First-principles data

r²SCAN run on IrAsTe [Pmn2_1, No. 31], (100)-plane biaxial strain: -1% finished: computed Eg^dir = 1.641 eV